Within PBE+D3(BJ), Sb2Te3 (space group Pnma) is found to have a lattice parameter a of 12.50 angstrom, a unit-cell parameter b of 4.219 angstrom, a c lattice constant of 12.01 angstrom, a density ρ of 6.565 g/cc, a mean NN distance of 2.912 angstrom and an average interlayer spacing of 6.251 angstrom. In experiments on Sb2Te3 (rhombohedral, R-3m), the density is 6.5 g/cm³.

Within optB88-vdW, the (0001) face of A-type Y2O3 (space group P-3m1) (11.6 Å film) is found to have an electron affinity χ of 2.20 eV. Experimentally, Y2O3 (Ia-3) has an electron affinity of 1.84 eV.

A 2D sheet of CaFCl (space group P3m1) (1 layer) was studied in PBE+D3(BJ), where its mean NN distance equals 2.510 angstrom, its thickness between the outermost atoms equals 10.75 angstrom and its lattice parameter a equals 3.925 angstrom.

The (110) face of rock-salt PbSe (space group Fm-3m) (6.6 Å film) was studied in r²SCAN+rVV10, where its E_vac − EF equals 4.44 eV.

Within HSE06@PBE, the (11-20) surface of ZrSiC2 (space group R3m) (9.9 Å film) is found to have a calculated energy gap of 1.51 eV.

Al2CuCo (space group P4/mmm) was studied in DFT-PBEsol, where its mean atomic volume equals 12.1 Å³ per atom.

Y2TaNbO8 (space group P1) was studied in DFT-PBE, where its density ρ equals 6.574 g/cc, its mean NN distance equals 2.031 angstrom, its lattice parameter a equals 5.219 angstrom, its unit-cell parameter b equals 5.221 angstrom, its c lattice constant equals 5.427 angstrom and its avg. distance from Nb to its 7 NNs equals 2.087 angstrom.

Within DFT (LDA), Nb4C3N2 (space group C2/m) is found to have an electronic density of states near the Fermi level (within about 0.4 eV) of 0.233 states/eV per atom.